[r2SCAN shifted to the HSE06 gap with spin–orbit coupling] NaPbAlF6 [P-31c]: onset of direct absorption at 1 per μm = 6.10 eV, calculated onset above band gap = 0.01 eV, onset of direct absorption at 10 per μm = 6.33 eV, direct absorption at 589 nm = 0.00 per μm, efficiency of an ideal solar cell 0.5 μm thick by direct absorption = 0.0 %
[r2SCAN+rVV10 shifted to the HSE06 gap] CsIn3Cl8 [P-3m1]: onset of direct absorption at 1 per μm = 3.72 eV, calculated onset above band gap = 0.27 eV, onset of direct absorption at 10 per μm = 4.06 eV, direct absorption at 589 nm = 0.00 per μm, efficiency of an ideal solar cell 0.5 μm thick by direct absorption = 0.5 %
[r2SCAN shifted to the HSE06 gap] SrInPuO6 [P-31c]: onset of direct absorption at 1 per μm = 3.15 eV, calculated onset above band gap = 0.11 eV, onset of direct absorption at 10 per μm = 3.38 eV, direct absorption at 589 nm = 0.00 per μm, efficiency of an ideal solar cell 0.5 μm thick by direct absorption = 3.4 %
[r2SCAN+rVV10 shifted to the HSE06 gap] RbAgYCl5 [C2/c]: onset of direct absorption at 1 per μm = 5.13 eV, calculated onset above band gap = 0.25 eV, onset of direct absorption at 10 per μm = 5.50 eV, direct absorption at 589 nm = 0.00 per μm, efficiency of an ideal solar cell 0.5 μm thick by direct absorption = 0.0 %
[r2SCAN+rVV10 shifted to the HSE06 gap] C16H16O7 [Fdd2]: onset of direct absorption at 1 per μm = 5.80 eV, calculated onset above band gap = 0.00 eV, onset of direct absorption at 10 per μm = 5.96 eV, direct absorption at 589 nm = 0.00 per μm, efficiency of an ideal solar cell 0.5 μm thick by direct absorption = 0.0 %
[r2SCAN+rVV10 shifted to the HSE06 gap] C18H17FN2O [P-1]: onset of direct absorption at 1 per μm = 3.61 eV, calculated onset above band gap = 0.12 eV, onset of direct absorption at 10 per μm = 3.73 eV, direct absorption at 589 nm = 0.00 per μm, efficiency of an ideal solar cell 0.5 μm thick by direct absorption = 0.9 %
[r2SCAN shifted to the HSE06 gap] Na2AgInF6 [R3]: onset of direct absorption at 1 per μm = 4.80 eV, calculated onset above band gap = 0.72 eV, onset of direct absorption at 10 per μm = 7.20 eV, direct absorption at 589 nm = 0.00 per μm, efficiency of an ideal solar cell 0.5 μm thick by direct absorption = 0.0 %
[r2SCAN+U shifted to the HSE06 gap] LiMgMoCl6 [P-31c]: onset of direct absorption at 1 per μm = 3.89 eV, calculated onset above band gap = 0.26 eV, onset of direct absorption at 10 per μm = 4.86 eV, direct absorption at 589 nm = 0.00 per μm, efficiency of an ideal solar cell 0.5 μm thick by direct absorption = 0.2 %